First-principles data

When CdS (F-43m) is measured, the band gap is 2.41 eV (cubic). According to GW (G₀W₀@PBE), zinc-blende cadmium sulphide in No. 216 has a calculated smallest direct gap of 1.789 eV.